With B3PW91, we obtain for ordered Mg0.5Zn0.5S (I41/amd, No. 141) a calculated Eg of 2.35 eV.
Calculations on ordered Hf1.25Zr0.75S (Cm, No. 8) with HSE12s yield a calculated Eg of 0.00 eV.